DFT results

At the DFT (PBEsol) level, SrZrO3 [Imma] shows a mean electronic relative permittivity of 4.666 and a long-wavelength refractive index (mean over directions) of 2.160.
At the DFT (PBEsol) level, the (010) surface of AlFe$_2$Pt$_3$ [Cmmm] (slab thickness = 11.7 Å) shows a density of states within about 0.2 eV of the Fermi level of 0.675 states/eV per atom, a spin polarisation near the Fermi level of -51.40 % and a largest spin moment on one atom of 3.111 μB.
At the hybrid DFT (HSE06) level, an atomically thin sheet of Mo$_2$S$_5$SeTi (remark: doubtful) shows an electron affinity of 5.79 eV.
At the r2SCAN+D3(BJ) level, Nb$_2$SSiTe [P3m1] shows a lattice constant a of 3.589 Å, a lattice constant c of 9.279 Å, a density of 5.994 g/cm³, a mean distance to the nearest neighbour of 2.570 Å and a mean distance from Te to its 3 nearest neighbours of 2.834 Å.
At the PET-OMat-S (machine-learned potential) level, CaNNiP [P4/nmm] shows an elastic constant C44 of 72.86 GPa, a Poisson's ratio (Hill average) of 0.267, a longitudinal speed of sound in a polycrystal of 7.013 km/s, a transverse speed of sound in a polycrystal of 3.957 km/s and an elastic Debye temperature of 547.4 K.
According to DFT-LDA, the (100) surface of AlGa$_2$Mn$_3$ [Cmmm] (slab thickness = 7.6 Å) (remark: doubtful) has a density of states within about 0.2 eV of the Fermi level of 0.886 states/eV per atom and a spin polarisation near the Fermi level of -8.11 %.
At the PET-OMAD-S (machine-learned potential) level, the (010) surface of Mg4La2PtCu [Amm2] (8.7 Å film) shows a surface energy of 0.84 J/m2.
At the DFT (r2SCAN) level, a neutral vacant niobium site (VNb) in BiNb$_2$Pd$_9$ [P4/mmm] (pure-element reservoirs, 24-atom supercell) shows a defect formation energy of 1.40 eV.
According to N12-SX, the (001) surface of Br$_3$INa [P-1] (slab thickness = 16.1 Å) (remark: doubtful: it includes the strain energy of another functional's geometry) has a surface energy of 0.01 J/m2.
According to r2SCAN-L, tin at the titanium position (SnTi) in C54 Si$_2$Ti [Fddd] (1 out of 12) (remark: doubtful: it includes the strain energy of another functional's geometry) has a substitution energy of 4.86 eV.
At the vdW-DF-cx level, Ca$_5$In [P-1] shows a density of states within about 0.4 eV of the Fermi level of 0.876 states/eV per atom.
According to r2SCAN+SOC, nickel at the zinc position (NiZn) in Al$_5$TaZn$_2$ [C2/m] (x_Ni = 25%) has a density of states within about 0.4 eV of the Fermi level of 0.332 states/eV per atom.